compound  symmetry  functional  result
SrFeMoO₄  Pmc2₁, no. 26  r2SCAN+U  density 5.97 g/cm³; energy above competing phases 69 meV/atom
rhombohedral Mn$_{6}$MoO$_{12}$  R$\bar{3}$  r2SCAN meta-GGA  density 5.27 g/cm³; energy above competing phases 77 meV/atom; cohesive energy 5.13 eV/atom
monoclinic CuNbO$_{4}$  P2$_{1}$/m  r2SCAN meta-GGA  density 4.80 g/cm³; cohesive energy 5.39 eV/atom
monoclinic LaTiVO$_{6}$  Cm  r2SCAN meta-GGA  density 4.72 g/cm³; energy above competing phases 122 meV/atom; cohesive energy 6.55 eV/atom
rhombohedral Fe$_{7}$CoRh$_{6}$  R$\bar{3}$  r2SCAN meta-GGA  density 9.64 g/cm³; energy above competing phases 10 meV/atom; cohesive energy 5.22 eV/atom; states at Fermi level 0.81 per eV per atom
rhombohedral Mg$_{19}$Al$_{2}$V$_{6}$O$_{28}$  R3  r2SCAN+U  density 4.01 g/cm³; energy above competing phases 47 meV/atom
hexagonal Li$_{2}$Mn$_{3}$Al$_{3}$B$_{16}$  P6/mmm  r2SCAN meta-GGA  density 3.61 g/cm³; energy above competing phases 60 meV/atom; cohesive energy 5.32 eV/atom; states at Fermi level 0.19 per eV per atom
tetragonal TaNbPd  P4/nmm  r2SCAN meta-GGA  density 12.44 g/cm³; energy above competing phases -10 meV/atom; cohesive energy 6.43 eV/atom; states at Fermi level 0.70 per eV per atom